Computed values

With DD-r²SCAN, we obtain for a fluorine interstitial in diamond-cubic Ge [Fd-3m] (charge-state-specific ground-state geometry) a (+1/-1) CTL above the VBM of 0.04 eV, a rate of change with pressure of ET − EV for the (+1/-1) level of -37 meV/GPa and a pressure coefficient of the (+1/-1) transition level relative to the conduction band, as depth below the CBM of 86 meV/GPa.
Calculations on V_O in a-In-Ga-O (In:Ga = 2:1) (7 sites averaged, 2 In and 1 Ga around the O site) with DFT-HSE06 (remark: a learned potential made the glass; not checked against measurements) yield a lowest single-hop migration barrier of the vacancy in charge state +2 of 0.50 eV.
With r²SCAN+rVV10, we obtain for anatase TiO2 ((001) film strained 50% of the way to the lattice of LaNiO3, space group I41/amd, the ideal anatase cell's axes a ≤ b) (remark: this method missed its lab check; r2SCAN+rVV10 missed a lab check of how strain shifts anatase's soft mode) a polar soft-mode frequency ωSM along a of 231 cm^-1, a polar soft-mode frequency ωSM along b of 231 cm^-1, a wavenumber of the soft transverse optical phonon polarised along c of 343 cm^-1, a fraction of the a-axis ionic permittivity due to the soft mode of 0.85, a b-axis soft-mode contribution normalized to the b-axis ionic dielectric constant of 0.85 and a soft-mode dielectric strength normalised to the sum over all polar phonons (E ∥ c) of 1.
With r²SCAN+rVV10, we obtain for Lu,Ta-codoped polar orthorhombic Hf0.5Zr0.5O2 (Pca2₁) with 12.5% Lu and 12.5% Ta on the cation sites (no applied stress, one quasirandom Hf12Zr12Lu4Ta4O64 supercell, single-domain homogeneous reversal, Pbcm-mediated, O crossing from one side of the cation planes to the other) a mean anion travel with respect to the cation sublattice of 0.693 Å and an effective charge of an anion over its travel of -2.03 e.
With r²SCAN on r²SCAN+rVV10 geometries, we obtain for the 180° wall between polar domains on the (11-20) plane of wurtzite Al0.167Ga0.833N ((11-20) armchair IDB, one 240-site random-alloy cell) (remark: not checked against measurements) a domain wall energy of 367 mJ/m² and a mean DW migration barrier, planar wall, per step of 334 mJ/m².
Calculations on oxygen vacancy near the a-Al2O3/a-InGaZn4O7 interface (distance from interface 1 into the amorphous Al2O3: 5.2 Å) with TASK (remark: one site in one model; shallow levels aren't counted; a nearby site is lower; a lower state of another sort isn't counted; includes a wider rearrangement of the stack; a lower structure may be missing) yield a Fermi-level-independent charge state in the band gap of amorphous InGaZn4O7 of 2 e.
Calculations on Sb replacing one Sn atom in isolated 1L puckered SnS with DFT-HSE06 (remark: such values missed their lab check) yield a (+1/-1) CTL above the VBM of 1.53 eV, a (+1/-1) CTL below the CBM of 0.71 eV and a vacuum-referenced (+1/-1) charge transition level of -3.68 eV.
Calculations on the band of the rock of NH2 bonded to Al (mixed with the wag of NH2 bonded to Al; the lower in wavenumber of 2 such; 4 modes per cell) at the reacting site after the step N-H* + HfCl4 → N-HfCl3* + HCl on AlN(10-10) surface with each top-layer Al capped by one NH2 and each top-layer N by one H (slab model with a cell area of 0.9 nm²) with rev-vdW-DF2 (remark: the product may have lower forms; less sure, as it couples to atoms that were held) yield an intensity-weighted centroid of the harmonic frequencies of 677 cm^-1.
With rev-vdW-DF2, we obtain for Pt in place of one Mo atom 1.4 Å below the Mo(100) surface a Pt height above the topmost atoms of the clean surface of -1.11 Å, a Pt offset from the lattice site of 0.34 Å, a Pt–Mo NN distance of 2.74 Å, a Bader charge on Pt of -1.12 e and a largest shift in a host atom's position of 0.43 Å.
With DFT-r2SCAN, we obtain for Hf0.5Zr0.5O2 (polar orthorhombic Pca2₁) doped with Ca on 3.12% of the cation sublattice and charge-balanced by vacancies on 1.56% of O sites (film constrained in plane to the (001) net of the polar phase, biaxially strained by +1%, own lowest-energy orientation, alloy modeled by one Zr16Hf15CaO63 SQS) (remark: not checked against measurements) a shortest edge length of the pseudo-cubic unit cell of 5.035 Å, an intermediate pseudocubic lattice parameter of 5.106 Å and a longest pseudocubic axis of 5.322 Å.
With LAK on r²SCAN geometries, we obtain for an O atom (bonded to 2 In and 1 Ga; 2.33 Å from the defect) at an O vacancy holding two H (charge +2; as one H on metal and a hydroxyl; the missing O was bonded to 3 In and 1 Zn; nearest metals In at 1.8 Å, Zn at 2.0 Å, In at 2.4 Å, In at 2.6 Å and Ga at 3.5 Å) in a-InGaZnO4 (remark: such values missed their lab check; a learned potential made the glass; includes a lasting rearrangement of the glass) a ¹⁷O QCC (C_Q) of 6.05 MHz.
Calculations on an O atom (bonded to 3 In and 1 Zn; 2.46 Å from the defect) at interstitial H (charge +1; as a hydroxyl; nearest metals Ga at 2.4 Å, In at 2.6 Å, In at 2.6 Å, In at 2.9 Å and Ga at 3.2 Å) in amorphous In-Ga-Zn oxide (In:Ga:Zn = 4:1:1) with DFT-r2SCAN (remark: not checked against measurements; a learned potential made the glass; without the cell's charged background, about 0.2 eV higher per unit of positive charge; with the core hole its sign may differ) yield an initial-state ΔBE(O 1s) vs. the O mean in the defect-free film of -0.46 eV and an initial-state oxygen 1s core-electron binding energy minus that of the same atom without the defect of -0.06 eV.
Calculations on O_i in a-In-Ga-O (In:Ga = 1:5) (site relaxing to a peroxide at q = 0, d(O–Ga) = 1.91, 2.04 Å on the first O and 2.08, 2.21 Å on the second, EF = E_CBM, μ_O = ½E(O2)) with DD-PBE0 (remark: a learned potential made the glass; not checked against measurements, and a related check on crystals missed; one site in one model; includes a lasting rearrangement of the glass) yield an E_f (q = 0) of 0.69 eV and an E_f (q = -2) of -2.74 eV.
Calculations on a surface Ir atom (bonded to 9 Ir, and to Sn of the adsorbate; level with the adsorbate-free surface's top heavy atom; one of 2 alike) beside intact adsorbed Sn(NMe2)4 on bare Ir(111) (coverage 0.98 per nm²) with r²SCAN on r²SCAN+rVV10 geometries (remark: partly dissociated, with a bond stretched by over 18%; at best metastable, as a reacted form is lower) yield a net Bader charge of the iridium atom in the ground state of -0.22 e and a Bader charge on core-ionised Ir, counting the hole's positive charge of -0.36 e.
Calculations on an O atom (bonded to C and Zr; one of 4 alike) of gaseous tetramethoxozirconium (Zr(OMe)4) (gas phase, single molecule) with r²SCAN ΔSCF on r²SCAN+rVV10 geometries (remark: its lab check passed, but lacked some of these elements) yield a binding energy Eb of the oxygen 1s level with respect to the vacuum level on a scale anchored to one measured peak of 536.77 eV, an O 1s CLS relative to O coordinated to 2 H in an isolated H2O molecule of -3.13 eV, an initial-state contribution to the oxygen 1s chemical shift from oxygen with 2 bonded hydrogen neighbours in H2O vapour of -0.76 eV and a final-state contribution to the O 1s core-level shift relative to O bonded to 2 H in gas-phase H2O of -2.37 eV.
With ωB97X-D3(BJ), we obtain for gaseous MoCl3Br⁻ (quartet, anion of: bromotrichloromolybdenum) a q_Hirshfeld(Mo) of 0.42 e, a minimum Hirshfeld atomic charge q(Cl) of -0.39 e, a highest q_Hirshfeld among the Cl atoms of -0.32 e, a q_Hirshfeld(Br) of -0.40 e, a Hirshfeld ρs(Mo) of 2.47 and a minimum Cl atomic spin population (Hirshfeld) of 0.12.
Calculations on the gas-phase reaction Hf(CH3O)(MeCp)2(CH3) + cyclo[NHSiH2NHSiH2] → Hf(NHSiH2NHSiH2OCH3)(MeCp)2(CH3) (second reactant: a molecular model of a silazane ring of two Si; surface modeled: silicon nitride) with transition-state theory with Eckart tunneling on ωB97M-V//ωB97X-D3(BJ) (remark: not checked against measurements; a structure keeps a stray imaginary mode; overstated, as the saddle lies below the reactants) yield a log10 of the high-pressure-limit rate constant (cm³ molecule⁻¹ s⁻¹) at 100 °C of -15.2, a log10 of the high-pressure-limit rate constant (cm³ molecule⁻¹ s⁻¹) at 200 °C of -15.5, a log10 of the high-pressure-limit rate constant (cm³ molecule⁻¹ s⁻¹) at 300 °C of -15.7 and a log10 of the high-pressure-limit rate constant (cm³ molecule⁻¹ s⁻¹) at 400 °C of -15.8.
Calculations on the dissociation of adsorbed Ta(CH3)2Cl into adsorbed Ta(CH3)Cl and CH3 on the Si-terminated TaSi2(10-12) surface with rev-vdW-DF2 (remark: this method puts whole depositions too far uphill; the surface itself rearranges) yield a reaction energy with each species adsorbed separately of -0.63 eV.
Calculations on an O atom (bonded to 1 H at 0.96 Å, 1 Zn at 2.14 Å and 2 Hf at 2.15 to 2.76 Å; bonded to the added H; 1.0 Å into the amorphous HfO2 from the interface) at interstitial H (charge +1; 0.2 Å into the amorphous HfO2 from the interface) in a stack of amorphous HfO2 on amorphous In3GaZn2O8 with r²SCAN ΔSCF on HSE06 geometries (remark: atoms' shifts narrowly missed their lab check; one small model of the interface; includes this model's interface dipole) yield an O 1s core-electron binding energy shift (ΔCEBE), zeroed at the interior average of the amorphous In3GaZn2O8 film without the defect of 1.77 eV.
With DFT-PBEsol, we obtain for the band of the scissor of SiH2 bonded to two Si (2 modes per cell) at the reacting site before the step H* + H* → H2(g) (with one atom from each of two neighbouring top atoms that aren't dimerised (SiH-H and SiH-H); each site atom also has an outer H) on H:Si(001)-2×1 (slab model with a cell area of 2.4 nm²) (remark: not checked against measurements; rough, from few k-points) an absolute IR intensity A per cell (E ∥ surface, both directions summed) of 21 km/mol.
Calculations on the reaction Ru(chd)(CO)3 → Ru(chd)(CO)2* + CO (Ru(chd)(CO)3 = tricarbonyl(1,3-cyclohexadiene)ruthenium) on hydroxylated m-ZrO2(-111) slab carrying 4.5 bridging OH per nm² (1.33 nm² periodic slab model) with rev-vdW-DF2//r²SCAN+rVV10 (remark: not checked against measurements) yield an energy of the adsorbed products relative to the separated reactants of 0.19 eV, a reaction energy between isolated reactants and isolated products of 0.48 eV and a ΔE_des (gaseous product) of 0.29 eV.
With scalar-relativistic Hartree-Fock, we obtain for an isolated neutral Ar–Ti atom pair (lowest-energy state found, zero impact parameter, as a function of c.m. collision energy) (remark: not checked against measurements) a distance of closest approach at 1 eV of 2.486 Å, a distance of closest approach at 3 eV of 2.022 Å, a distance of closest approach at 10 eV of 1.650 Å, a distance of closest approach at 30 eV of 1.321 Å, a distance of closest approach at 100 eV of 0.966 Å and a distance of closest approach at 300 eV of 0.720 Å.
With r²SCAN+rVV10, we obtain for a surface Si atom (bonded to 3 N, and to N of the adsorbate; 1.3 Å below the adsorbate-free surface's top heavy atom) beside intact adsorbed Zr(NMe2)4 on a-Si3N4 surface at coverages of 4.3 nm⁻² for NH2 and 4.3 nm⁻² for NH (adsorbate coverage of 0.86 per nm²) (remark: one small patch, and a learned potential made the glass; the surface is metastable, as it has a lower form; partly dissociated, with a bond stretched by over 18%; a bond of the surface opens) a d_min(Si–N) of 1.71 Å, a distance from Si to its farthest bonded N neighbor of 1.75 Å and a silicon–nitrogen bond distance to the adsorbate of 1.82 Å.
Calculations on a Si3≡Si• dangling bond near the Al2O3/Si(001) interface (0.9 Å into the Si from interface 1, the upper (001) face of Si against Al2O3, total charge 0, reaction: Si-H → H in one of that atom's back bonds) with HISS (remark: one path at one site in one model; the same calculation in HSE06 missed its lab check) yield an activation energy of the forward reaction of 1.95 eV, an activation energy of the reverse reaction of 0.93 eV and an energy of reaction (final minus initial state) of 1.02 eV.
With rev-vdW-DF2//r²SCAN+rVV10, we obtain for dicarbonyl(methylcyclopentadienyl)(nitrosyl)molybdenum adsorbed on a full inhibitor layer of bis(dimethylamino)dimethylsilane (bound by SiMe2(NMe2)2 → SiC4H12N* + C2H6N*; 1.1 per nm²), less one molecule per cell, on TiN(100) (clean surface) (1.78 nm² periodic slab model) (remark: not checked against measurements; its electronic state is in doubt) an E_ads of the molecule (negative = bound) of -2.40 eV.
With DFT-PBEsol, we obtain for P42/nmc-phase ZrO2 with 12.5% La and 6.25% Si cation substitution, compensated by vacancies on 3.12% of the O sites (stress-free, Zr26La4Si2O62 SQS supercell, one configuration) (remark: the same calculation in r2SCAN+rVV10 missed its lab check; the polar phase is strongly distorted; the tetragonal cell is distorted, and is tetragonal only on average) an energy relative to the polar o-phase (Pca2_1) of -69.7 meV per formula unit.
Calculations on the Ru_5 cluster on a 1T-PtSe2 monolayer (energetically preferred flat adsorption geometry) with r²SCAN+rVV10 (remark: the flat form isn't level) yield a minimum Ru-Ru interatomic distance in the cluster of 2.29 Å, a minimum distance to surface Se atoms of 2.32 Å, an overall charge state of the cluster from Bader charge analysis of 0.79 e, a cluster net spin magnetic moment from Hirshfeld analysis of 0.3 Bohr magnetons and an adhesion energy of the cluster to the support, without cluster relaxation energy (positive = attractive) of 6.13 eV.
Calculations on Co on Si's site in zinc-blende SiGe [F-43m] (an ordered alloy, net spin 2 μB at charge -1 and 3 μB at charge -2) with HISS (remark: such values missed their lab check) yield a photon energy of vertical emission on electron capture at charge -1, if radiative of 0.52 eV, a vertical defect-to-conduction-band transition energy, initial charge -2 of 0.76 eV, a classical (Franck-Condon) emission energy for radiative hole capture at charge -2 of 0.59 eV and a vertical hole photoionization energy of the defect in charge state -1 of 0.83 eV.
Calculations on substitutional rhenium on the hafnium site in monoclinic HfO2 [P2_1/c] (μ_tot(q = -2) = 1 μB, μ_tot(q = -3) = 0 μB, q = -2 in a metastable atomic configuration) with r²SCAN + one-dimensional multiphonon theory with HSE06 coupling (remark: one charge is never the lowest (negative U); such values missed their lab check badly, and real capture can be far faster) yield a direct NMP electron capture cross section, 300 K, charge state -2 of 1.2e-18 cm².
Calculations on gaseous SnMe3(CH2Ph) (name: (benzyl)trimethyltin) with ωB97M-V//ωB97X-D3(BJ) (remark: the ion is at best metastable) yield a C-centred 2p character of the orbital holding the additional electron in the structurally relaxed anion of 37 %, a Sn-centred 5p character of the orbital holding the additional electron in the structurally relaxed anion of 30 %, a Sn-centred 5s character of the orbital holding the additional electron in the structurally relaxed anion of 15 %, a C-centred 2s character of the orbital holding the additional electron in the structurally relaxed anion of 7 %, a contribution from outside the free atoms' occupied shells to the extra electron's orbital in the optimised anion of 7 % and a root-mean-square radius of the excess electron's orbital at the optimized anion geometry of 2.9 Å.
With DFT-HSE06, we obtain for a boron interstitial in zircon-type HfSiO4 (most stable configuration on the diffusion path) (remark: a rival form or path lies close; not checked against measurements) a lowest diagonal component of the elastic dipole tensor in its principal axes, for charge state -1 and a Fermi level at the valence band edge (positive if it swells the crystal) of 8.3 eV, a middle of the three eigenvalues of the elastic dipole P, charge state q = -1, Fermi level pinned at the VBM, P > 0 for expansion of 20.7 eV and a highest principal component of the elastic dipole tensor, P_max (charge state -1, Fermi level at the valence band maximum, positive for expansion of the host) of 31.3 eV.
With DD-PBE0, we obtain for interstitial H in amorphous In-Ga-Zn-O with an In:Ga:Zn atomic ratio of 1:3:6 (N = 154 atoms, sample 4, EF − E_CBM = 0, with respect to ½H2) (remark: a learned potential made the glass; the activation energy is too high, to judge by measurements) a sum of the lowest formation energy and the long-range migration barrier, charge +1 of 0.88 eV.